DFT results

According to r²SCAN+rVV10, BeSrSbH [P3m1] (ε_[0001] = -3%, uniaxial) has an energy relative to the unstrained structure of 4.387 meV per atom and an applied uniaxial stress (σ > 0 for tension) of -2.405 GPa.